otherwise H-covered Si(110), gain peak (mostly the antisymmetric C-H stretch of CH3 bonded to Si) in the infrared difference spectrum (after less before, reacting groups only, field normal to the surface, 20 cm-1 line width) of the step SiH3CH3(g) → SiH2CH3* + H* (at two bonded surface atoms (bare Si and bare Si)), 1.3 nm² cell
functional: r²SCAN+rVV10
remark: not checked against measurements; the product may have lower forms
per-cell gain in infrared absorption intensity, given as that of one equally tall line: 2.4 km/mol

reaction Ru(CH2CHCHCH2)(PhEt)* → Ru(PhEt)* + CH2CHCHCH2* on Ru(10-15) precovered with 11.8 H per nm², 1.69 nm² cell, PhEt: ethylbenzene
functional: harmonic transition-state theory on r²SCAN+rVV10//rev-vdW-DF2
remark: the same calculation in rev-vdW-DF2 missed its lab check on clean surfaces' barriers; an adsorbate's ring lies on the surface, and has nearly left its metal; may be too fast, as any rise to the separated fragments isn't counted
log₁₀ of the forward rate constant k$_f$ (s⁻¹) at 200 °C: 8.3
log₁₀ of the forward rate constant k$_f$ (s⁻¹) at 300 °C: 9.2
log₁₀ of the forward rate constant k$_f$ (s⁻¹) at 400 °C: 9.8

cleavage of Si(C(CH$_3$)$_3$)(OH)$_2$-OSiH$_3$ at its Si-O bond by HF accompanied by H$_3$O⁺ in water, as a cluster model for a low-k film or a silane monolayer, 3 extra explicit H2O, [preassociated etchant] = 1 M, associative mechanism
functional: ωB97M-V/C-PCM//B3LYP-D4
remark: this method missed its lab check; in ωB97M-V/SMD it lies below a neighboring minimum, so is no barrier from that side
ΔG(TS3, H transfer) vs. separated reactants at 25 °C: 53.6 kJ mol⁻¹
TS4 Gibbs energy ΔG referenced to the separate reactants at 25 °C (Si–O bond rupture): 47.5 kJ mol⁻¹

reaction of [Ti(H$_2$O)$_6$]³⁺ with NO$_3$⁻ in water to give [Ti(NO$_3$)(H$_2$O)$_5$]²⁺ and H$_2$O, ligand, in any protonation state: nitrate
functional: r²SCAN-D4/SMD//B3LYP-D4 with 12 explicit outer waters
remark: the same calculation in ωB97M-V/SMD missed its lab check; the method's mean absolute error on like measurements is 2.9 log units
log10 K$_{assoc}$ at T = 25 °C: 3.1

α-cristobalite SiO$_2$ (101) slab, Si-CH$_3$ coverage 4.9 nm⁻², etch step (*O)3Si(CH3) + HF(g) + HF(g) → (*O)3SiF + CH4(g) + HF(g) (HF replacing CH3, with a second HF as the proton's relay), 1.63 nm² surface cell
functional: r²SCAN+rVV10
lower bound on the imaginary frequency of the transition state: 1045 cm⁻¹

cubic O$_3$Y$_2$ (space group Ia-3), Y-site Bi (BiY), charge state -2, at the Y site coordinated by 6 O at 2.25–2.33 Å
functional: r²SCAN
remark: such values missed their lab check
initial-state O 1s core-level binding energy shift relative to the pristine crystal for an atom 2.2 Å from the defect center: -0.37 eV
initial-state O 1s core-level binding energy shift relative to the pristine crystal for an atom 2.3 Å from the defect center: -0.30 eV
initial-state O 1s core-level binding energy shift relative to the pristine crystal for an atom 2.5 Å from the defect center: -0.79 eV
initial-state O 1s core-level binding energy shift relative to the pristine crystal for an atom 2.7 Å from the defect center: -0.66 eV
initial-state O 1s core-level binding energy shift relative to the pristine crystal for an atom 3.1 Å from the defect center: -0.94 eV
initial-state O 1s core-level binding energy shift relative to the pristine crystal for an atom 3.4 Å from the defect center: -1.23 eV

added sulfur atom in amorphous WSi$_2$, in one cell, at the highest saddle of the easiest endless path, with nearby atoms Si 2.11, Si 2.12, Si 2.34, W 2.72 Å away
functional: r²SCAN
remark: a learned potential made the glass
Bader effective charge of S: -1.45 e
S partial volume (approx.): 10.2 Å³
maximum host-atom displacement (Si atom): 1.81 Å

N$_3$Nb$_4$ (space group I4/mmm), Si solute, chemical potentials bounded by the elemental phases or spontaneous vacancy formation, competing compounds not considered
functional: r²SCAN
remark: this method missed its lab check
Nb-rich equilibrium activation enthalpy of diffusion via V_Nb, with its most stable site as the zero of energy: 4.75 eV
Q (V_Nb mechanism, equilibrium, N-rich, from the most stable site): 3.02 eV

SiH$_3$Cl* → SiH$_3$* + Cl* on Si-terminated NbSi$_2$(10-12) with 13.7 Si/nm² preadsorbed, surface cell area 1.53 nm²
functional: optB88-vdW//rev-vdW-DF2
remark: the same calculation in rev-vdW-DF2 missed its lab check on clean surfaces' barriers; the layer has a lower arrangement that the search missed; it binds differently on the clean surface
difference in gas-referenced transition-state energy between the covered and clean surfaces (covered − clean): 0.72 eV

β-CSi, vacancy on the Si sublattice paired with Si-site P (VSi–PSi), 3C, q = 0, Cs symmetry
functional: HSE06 at r²SCAN's lattice
remark: the ground state's spin is unsure
d$_{min}$(P–C) at the defect: 1.749 Å

GaN(10-10), with one NH2 on each top Ga and one H on each top N, gain peak (mostly the antisymmetric N-H stretch of hydrogen-bonded NH2 bonded to Ga) in the infrared difference spectrum (after less before, reacting groups only, field normal to the surface, 20 cm-1 line width) of the step N-H* + SiMe3(NMe2) → N-SiMe3* + HNMe2, 1.0 nm² cell
functional: r²SCAN+rVV10
remark: the product may have lower forms
wave number (harmonic): 3550 cm⁻¹

a-InGaZnO$_4$ (cooling rate 270 K/ps), O atom (of those within 4 Å) whose 1s level changes most at an O vacancy (charge 0)
functional: LAK with a full core hole on r²SCAN geometries
remark: such values missed their lab check; a learned potential made the glass; some sites may ionize in a larger cell; some sites aren't minima in HSE06; some sites include a lasting rearrangement of the glass
O K-edge XAS onset energy averaged over 32 sites (at a cross section of 0.25 Mb, broadened by 1 eV, aligned to the experimental ZnO peak): 531.59 eV
O K-edge XANES onset energy (minimum across 32 sites, 0.25 Mb cross-section criterion, 1 eV broadening, energy scale aligned with the measured ZnO peak): 530.49 eV
maximum O K-edge absorption onset over 32 sites (cross-section threshold 0.25 Mb, 1 eV broadening, calibrated to the measured ZnO peak): 532.67 eV
SD (1σ) of the O K-edge XANES onset energy over 32 sites: 0.55 eV
site-averaged oxygen K-edge X-ray absorption onset for the 3 atoms bound to 2 gallium and 1 zinc (taken at 0.25 Mb after 1 eV broadening and calibration to the experimental peak of ZnO): 532.29 eV
mean O K-edge absorption onset over the 3 sites bonded to 2 In, 1 Ga and 1 Zn (cross-section threshold 0.25 Mb, 1 eV broadening, calibrated to the measured ZnO peak): 531.48 eV